DFT results

- amorphous indium gallium zinc oxide with an atomic ratio of In:Ga:Zn = 3:1:2, O atom (bonded to 1 In, 1 Ga and 1 Zn at 1.87 to 2.13 Å), non-defective cell, melt-quench realization 5: DFT-r2SCAN (remark: such values missed their lab check; a learned potential made the glass) nuclear quadrupole coupling constant C_Q of ¹⁷O 3.49 MHz, quadrupolar asymmetry 0.81
- the gas-phase dissociative electron attachment e⁻ + InH2(PH3) → InH2⁻ + PH3: B2GP-PLYP-D3(BJ)//ωB97X-D3(BJ) (remark: not checked against measurements) thermodynamic energy threshold E_thr at 0 K -0.94 eV